| compound | case | theory | remark | result |
|---|---|---|---|---|
| amorphous HfO2 with 6.7 OH per nm² | reaction O-H* + HfCp(NMe2)3 → O-Hf(C5H5)(NMe2)2* + HNMe2 (HfCp(NMe2)3 = (cyclopentadienyl)tris(dimethylamido)hafnium) at a full inhibitor layer of pyrrole (bound by pyrrole + OH* → C4H4N* + H2O; 3.3 per nm²), less one molecule per cell,, 1.19 nm² cell | ωB97M-V//r2SCAN+rVV10 | not checked against measurements; one patch of a glass that a learned potential made; the separated products may be too high | energy of the separated products relative to the separated reactants -1.32 eV |
| H interstitial in an amorphous In-Zn mixed oxide (In:Zn = 2:1 by moles of metal) | 168-atom model no. 8, E$_F$ = E$_{CBM}$, chemical potential from ½H$_2$ | HISS | a learned potential made the glass; not checked against measurements | energy of formation at the most favourable site (charge -1, only the hydride included at -1) 0.77 eV; lowest formation energy over all sites for a hydroxyl next to two trapped electrons at charge -1 0.29 eV |
| atomic iodine adsorbed on Al-terminated Al$_3$Ta(110) | - | detailed balance with unit sticking on optB88-vdW//rev-vdW-DF2 | the same calculation in rev-vdW-DF2 missed its lab check on binding energies | log10 k$_{des}$ (s⁻¹) at 200 °C -16.7; log10 k$_{des}$ (s⁻¹) at 300 °C -11.4; log10 k$_{des}$ (s⁻¹) at 400 °C -7.7 |
| amorphous HfSiO4 | reaction Hf-O + H2 → Hf-H + H-O of one molecule with one Hf-O bond, at one 2.07 Å bond picked as typical, with the attacked Hf bonded to 6 O, and the leaving O to 1 Si and 2 Hf at angles of 100° and 141° to the bond | PBE0-D3(BJ) on r2SCAN+rVV10 geometries | a learned potential made the glass; the attacked bond doesn't fully break | theoretical supercell bandgap at the Γ point in the transition state 4.72 eV; theoretical E$_g$(Γ) of the product cell 5.60 eV |